Simulation summary

| formula | symmetry | method | remark | result |
|---|---|---|---|---|
| BaSrAg2Se2F2 | P4mm | r2SCAN shifted to the HSE06 gap | - | theoretical blueshift of the absorption onset from the bandgap 0.03 eV; direct optical absorption onset E_onset at 10 μm⁻¹ 3.61 eV; direct optical absorption coefficient α at λ = 589 nm 0.00 per μm; ideal PCE at 0.5 μm absorber thickness (direct transitions only) 18.5 % |
| FeV5O12 | P1 | r2SCAN+U shifted to the HSE06 gap | - | theoretical blueshift of the absorption onset from the bandgap 0.13 eV; direct optical absorption onset E_onset at 10 μm⁻¹ 1.14 eV; direct optical absorption coefficient α at λ = 589 nm 17 per μm; ideal PCE at 0.5 μm absorber thickness (direct transitions only) 24.3 % |
| Cs2TiTe2Se | P-1 | r2SCAN+rVV10 shifted to the HSE06 gap | - | theoretical blueshift of the absorption onset from the bandgap 0.08 eV; direct optical absorption onset E_onset at 10 μm⁻¹ 2.44 eV; direct optical absorption coefficient α at λ = 589 nm 2.1 per μm; ideal PCE at 0.5 μm absorber thickness (direct transitions only) 23.7 % |
| SrIn2Se4 | Fddd | r2SCAN+rVV10 shifted to the HSE06 gap | - | theoretical blueshift of the absorption onset from the bandgap 0.05 eV; direct optical absorption onset E_onset at 10 μm⁻¹ 3.22 eV; direct optical absorption coefficient α at λ = 589 nm 0.00 per μm; ideal PCE at 0.5 μm absorber thickness (direct transitions only) 10.5 % |
| As2Se3 | Pnma | r2SCAN+rVV10 shifted to the HSE06 gap | - | theoretical blueshift of the absorption onset from the bandgap 0.12 eV; direct optical absorption onset E_onset at 10 μm⁻¹ 1.78 eV; direct optical absorption coefficient α at λ = 589 nm 23 per μm; ideal PCE at 0.5 μm absorber thickness (direct transitions only) 28.5 % |
| Sr2Ir3O8 | C2/m | r2SCAN shifted to the HSE06 gap | - | theoretical blueshift of the absorption onset from the bandgap 0.09 eV; direct optical absorption onset E_onset at 10 μm⁻¹ 1.53 eV; direct optical absorption coefficient α at λ = 589 nm 43 per μm; ideal PCE at 0.5 μm absorber thickness (direct transitions only) 29.3 % |
| Ta3TeIBr6 | P3m1 | r2SCAN+rVV10 shifted to the HSE06 gap | - | theoretical blueshift of the absorption onset from the bandgap 0.00 eV; direct optical absorption onset E_onset at 10 μm⁻¹ 1.89 eV; direct optical absorption coefficient α at λ = 589 nm 2.4 per μm; ideal PCE at 0.5 μm absorber thickness (direct transitions only) 30.2 % |
| InGaSe3 | P61 | r2SCAN+rVV10 shifted to the HSE06 gap | - | theoretical blueshift of the absorption onset from the bandgap 0.11 eV; direct optical absorption onset E_onset at 10 μm⁻¹ 3.05 eV; direct optical absorption coefficient α at λ = 589 nm 0.00 per μm; ideal PCE at 0.5 μm absorber thickness (direct transitions only) 13.3 % |
| Ba2SmInSe5 | Cmc21 | r2SCAN+rVV10 shifted to the HSE06 gap | 4f levels left out | theoretical blueshift of the absorption onset from the bandgap 0.15 eV; direct optical absorption onset E_onset at 10 μm⁻¹ 3.34 eV; direct optical absorption coefficient α at λ = 589 nm 0.84 per μm; ideal PCE at 0.5 μm absorber thickness (direct transitions only) 19.1 % |
| Ra2CrN3 | P-1 | r2SCAN shifted to the HSE06 gap | - | theoretical blueshift of the absorption onset from the bandgap 0.09 eV; direct optical absorption onset E_onset at 10 μm⁻¹ 2.11 eV; direct optical absorption coefficient α at λ = 589 nm 10 per μm; ideal PCE at 0.5 μm absorber thickness (direct transitions only) 24.9 % |
| SrCuIrO6 | C2 | r2SCAN shifted to the HSE06 gap | - | theoretical blueshift of the absorption onset from the bandgap 0.05 eV; direct optical absorption onset E_onset at 10 μm⁻¹ 1.77 eV; direct optical absorption coefficient α at λ = 589 nm 15 per μm; ideal PCE at 0.5 μm absorber thickness (direct transitions only) 27.5 % |
| copper(I) dichromate | Fdd2 | r2SCAN+U shifted to the HSE06 gap | - | theoretical blueshift of the absorption onset from the bandgap 0.18 eV; direct optical absorption onset E_onset at 10 μm⁻¹ 2.24 eV; direct optical absorption coefficient α at λ = 589 nm 0.00 per μm; ideal PCE at 0.5 μm absorber thickness (direct transitions only) 16.0 % |
| RbMg4Bi2As | P4/mmm | r2SCAN+rVV10 shifted to the HSE06 gap | - | theoretical blueshift of the absorption onset from the bandgap 0.22 eV; direct optical absorption onset E_onset at 10 μm⁻¹ 2.46 eV; direct optical absorption coefficient α at λ = 589 nm 5.7 per μm; ideal PCE at 0.5 μm absorber thickness (direct transitions only) 23.8 % |
| LiScHfS4 | Imma | r2SCAN shifted to the HSE06 gap | - | theoretical blueshift of the absorption onset from the bandgap 0.21 eV; direct optical absorption onset E_onset at 10 μm⁻¹ 3.20 eV; direct optical absorption coefficient α at λ = 589 nm 0.00 per μm; ideal PCE at 0.5 μm absorber thickness (direct transitions only) 14.2 % |
| BaOs(PO4)2 | C2/m | r2SCAN shifted to the HSE06 gap | - | theoretical blueshift of the absorption onset from the bandgap 0.12 eV; direct optical absorption onset E_onset at 10 μm⁻¹ 3.23 eV; direct optical absorption coefficient α at λ = 589 nm 0.00 per μm; ideal PCE at 0.5 μm absorber thickness (direct transitions only) 9.2 % |
| SrAlRuO6 | P312 | r2SCAN shifted to the HSE06 gap | - | theoretical blueshift of the absorption onset from the bandgap 0.00 eV; direct optical absorption onset E_onset at 10 μm⁻¹ 1.39 eV; ideal PCE at 0.5 μm absorber thickness (direct transitions only) 33.4 % |